crystal; space group; theory; volume [Å³/atom]
caesium magnesium bromide (CsMgBr3); Pm-3m; r²SCAN; 31.3
CsNiO2; I-42d; r²SCAN+U; 17.6
Cs3Rb5(SH)4I4; P4; r²SCAN+rVV10; 31.7
Ra2PbTiO6; Fm-3m; r²SCAN; 14.6
Te2Se; C2/m; r²SCAN+rVV10; 28.7
Al4SnGeSb4; R3m; r²SCAN+rVV10; 29.1
V2Co3Sn2; I4/mmm; r²SCAN; 15.7
Ni3Sc12N12H2; Immm; r²SCAN; 10.8